Computed values

According to DFT-HSE06, O_i near the a-HfO2/a-In2O3 interface (2.3 Å from interface 2 in a-In2O3, coordinated by 1 In and 1 O in the +2 charge state and by 3 In in the -2 charge state) (remark: one site in one model) has a spin-only total magnetic moment of the supercell, charge state +2 of 2 Bohr magnetons, a shortest bond length of the O atom, to O, charge state +2 of 1.299 Å, an IAO charge on the oxygen atom (q = +2) of -0.21 e and a Hirshfeld spin population of the most spin-polarized atom, O, charge state +2 of 0.79 Bohr magnetons.

At the DFT-HSE06 level, V_Si near the SiO2/4H-SiC(1-100) interface (interface 2, site 1.1 Å inside 4H-SiC, with 3 C and 1 O nearest neighbours bonded) (remark: one site in one model; the defect moves or rebonds away from this site) shows a spin-only total magnetic moment of the supercell, charge state +1 of 1 Bohr magnetons, a minimum O-C distance across the vacancy (q = +1) of 1.38 Å and a Hirshfeld spin population of the most spin-polarized atom, C, charge state +1 of 0.47 Bohr magnetons.

At the DFT-HSE06 level, O_i near the a-HfO2/a-Al2O3 interface (amorphous Al2O3 layer, 0.9 Å away from interface 2, bonded to 2 oxygen when the charge is +2, and to 2 aluminum and 2 hafnium when it is -2) (remark: one site in one model; the defect moves or rebonds away from this site) shows a spin-only total magnetic moment of the supercell, charge state 0 of 0.00 Bohr magnetons, a nearest-neighbor distance of the O atom, to Al, charge state 0 of 1.772 Å and an IAO charge on the oxygen atom (q = 0) of -0.84 e.

At the rev-vdW-DF2 on r²SCAN+rVV10 geometries level, a lone N atom on free-standing monolayer h-BN with one B vacancy whose 3 bordering atoms are exchanged for O (placed at its deepest site) (remark: bonds of the sheet break open; a lower state that displaces an atom of the sheet isn't counted) shows a net spin magnetisation of 1 Bohr magnetons.

According to DFT-HSE06, near-interface V_N, Si3N4 on the polar faces of Al0.25Ga0.75N (1.5 Å into amorphous Si3N4 from interface 1 (metal-polar Al0.25Ga0.75N(0001)/Si3N4), site bonded to 1 Ga and 2 Si) (remark: one site in one model; the defect moves or rebonds away from this site) has a spin-only total magnetic moment of the supercell, charge state 0 of 1 Bohr magnetons, a shortest Si–Si internuclear distance across the vacancy with defect charge q = 0 of 2.44 Å and a Hirshfeld spin population of the most spin-polarized atom, Ga, charge state 0 of 0.38 Bohr magnetons.

According to rev-vdW-DF2 on r²SCAN+rVV10 geometries, one S atom on free-standing monolayer h-BN with a four-atom hole (one N and its three neighbours) (where it lands) (remark: bonds of the sheet break open) has a net spin magnetisation of 2 Bohr magnetons.

According to DFT-HSE06, As substituting for Ga near the pseudomorphic In0.5Ga0.5As/InP(001) interface (distance from interface 1 into In0.5Ga0.5As = 5.2 Å, 4 bonds to As) (remark: one site in one model) has a spin-only total magnetic moment of the supercell, charge state +2 of 0.00 Bohr magnetons, a shortest bond length of the As atom, to As, charge state +2 of 2.483 Å and an IAO charge on the arsenic atom (q = +2) of 0.33 e.

At the DFT-HSE06 level, N on O's site near the interface of amorphous HfO2 on amorphous InGaZn4O7 (6.5 Å into the amorphous InGaZn4O7 from interface 2, at a site bonded to 1 Ga + 1 In + 2 Zn) (remark: one site in one model) shows a spin-only total magnetic moment of the supercell, charge state +3 of 2 Bohr magnetons, a nearest-neighbor distance of the N atom, to O, charge state +3 of 1.238 Å, an IAO charge on the nitrogen atom (q = +3) of -0.15 e and a Hirshfeld spin population of the most spin-polarized atom, N, charge state +3 of 1.12 Bohr magnetons.

At the DFT-HSE06 level, substitutional Mg on an Ga site near the amorphous Al2O3/amorphous InGaZnO4 interface (0.2 Å deep in the a-InGaZnO4 layer measured from interface 2, bonded to 5 O) (remark: one site in one model) shows a spin-only total magnetic moment of the supercell, charge state -1 of 0.00 Bohr magnetons, a nearest-neighbor distance of the Mg atom, to O, charge state -1 of 1.960 Å and an IAO charge on the magnesium atom (q = -1) of 1.66 e.

According to DFT-HSE06, an arsenic dangling bond with three Ga neighbours plus an added F atom, near the interface of a HfO2 on GaAs(110) stack (distance into GaAs from interface 1: 0.9 Å (upper (110) face of GaAs, HfO2 overlayer)) (remark: one site in one model; the passivant doesn't stay bonded at the defect; the defect moves or rebonds away from this site) has a spin-only total magnetic moment of the supercell, charge state -1 of 1 Bohr magnetons, a nearest-neighbor distance of the F atom, to Hf, charge state -1 of 2.027 Å, an IAO charge on the fluorine atom (q = -1) of -0.47 e and a Hirshfeld spin population of the most spin-polarized atom, As, charge state -1 of 0.57 Bohr magnetons.

At the DFT-HSE06 level, an O vacancy with added H near the interface of amorphous Al2O3 on ZnO(11-20) (at a depth of 0.5 Å in amorphous Al2O3 from interface 1) (remark: one site in one model; the passivant doesn't stay bonded at the defect; its depth differs with its charge) shows a spin-only total magnetic moment of the supercell, charge state +3 of 0.00 Bohr magnetons, a nearest-neighbor distance of the H atom, to O, charge state +3 of 0.979 Å and an IAO charge on the hydrogen atom (q = +3) of 0.39 e.

According to DFT-HSE06, a Ga dangling bond with three As back-bonds plus an added H atom near the interface between Al2O3 and In0.5Ga0.5As(110) (distance into In0.5Ga0.5As from interface 1: 1.1 Å (upper (110) face of In0.5Ga0.5As, Al2O3 overlayer)) (remark: one site in one model) has a spin-only total magnetic moment of the supercell, charge state 0 of 0.00 Bohr magnetons.